Calculated properties

Crystal; Theory; Remark; Calculated band gap including tail states [eV]
amorphous In2O3 (in cells of 150 atoms); DFT (r2SCAN); "a learned potential made the glass; this method's gaps are too narrow, to judge by measurements; larger cells give narrower gaps"; 0.93